Computed values

Within r²SCAN+rVV10, the band of the bend of GeH bonded to Ge and two Si (4 modes per cell) at the reacting site after the step Cl* + H* → HCl(g) (with one atom from each of two neighbouring top atoms that aren't dimerised (GeH-Cl and GeH-H); each site atom also has an outer H) on otherwise H-covered Si(001)-2×1 (2.4 nm² cell) (remark: the product may have lower forms) is found to have a lowest harmonic frequency in the band of 540 cm^-1 and a max. harmonic freq. in the band of 575 cm^-1.
Within r²SCAN+rVV10, the band of the bend of OH bonded to Si (mixed with the motion of the slab's own bonds; Si-O stretch of OH bonded to Si; the higher in wavenumber of 2 such; 5 modes per cell) at the reacting site before the step O-H* + MoOCl4 → O-MoOCl3* + HCl on α-cristobalite SiO2(101) with 4.9 single silanols per nm² (1.6 nm² cell) (remark: such values missed their lab check in r2SCAN+rVV10) is found to have a lowest harmonic frequency in the band of 946 cm^-1, a max. harmonic freq. in the band of 981 cm^-1, a harmonic frequency (E ⊥ surface) of 953 cm^-1 and a ν̃_harm for in-plane polarised light of 969 cm^-1.
Within r²SCAN+rVV10, the band of the bend of OH bonded to two Al (the 2nd highest in wavenumber of 3 such; 2 modes per cell) at the reacting site before the step O-H* + SiMe3(NMe2) → O-SiMe3* + HNMe2 on α-Al2O3(0001) (hydroxylated, bridging OH: 15.3 nm⁻²) (cell covering 1.4 square nanometres) (remark: such values missed their lab check in r2SCAN+rVV10; less sure, as it couples to atoms that were held) is found to have a lowest harmonic frequency in the band of 806 cm^-1 and a max. harmonic freq. in the band of 817 cm^-1.
Within r²SCAN+rVV10, the band of the antisymmetric N-H stretch of NH2 bonded to Si (2 modes per cell) at the reacting site after the step N-MoF5* + NH3 → N-MoF4(NH2)* + HF (earlier: MoF6 binds at N-H and loses F as HF; one surface proton had also moved) on β-Si3N4(0001) (NH2: 6.0 nm⁻², NH: 6.0 nm⁻²) (cell covering 1.5 square nanometres) (remark: such values missed their lab check in r2SCAN+rVV10; the product may have lower forms) is found to have a lowest harmonic frequency in the band of 3592 cm^-1, a max. harmonic freq. in the band of 3617 cm^-1, a harmonic frequency (E ⊥ surface) of 3610 cm^-1 and a ν̃_harm for in-plane polarised light of 3601 cm^-1.
The band of the scissor of SiH2 bonded to two Ge (2 modes per cell) at the reacting site before the step H* + H* → H2(g) (with both atoms from the first of two neighbouring top atoms that aren't dimerised (SiH-H and SiH-H); each site atom also has an outer H) on H-covered Ge(001)-2×1, with its top layer of Si (cell covering 2.6 square nanometres) was studied in r²SCAN+rVV10, where its lowest harmonic frequency in the band equals 897 cm^-1, its max. harmonic freq. in the band equals 914 cm^-1, its harmonic frequency (E ⊥ surface) equals 914 cm^-1 and its ν̃_harm for in-plane polarised light equals 897 cm^-1.